First-principles data

KLuO2 (space group P63/mmc), +4.5% shear strain between [1-100] and [11-20] / MS2 / calculated Eg (direct) 3.764 eV